First-principles data

Formula & Space group & Method & Formation energy per atom [eV/atom] \\
\hline
HfZrC2 & I41/amd & r²SCAN & -1.10 \\
GaAl2AsSb2 & Cm & PET-MAD-S 1.6 (machine-learned potential) & -0.34 \\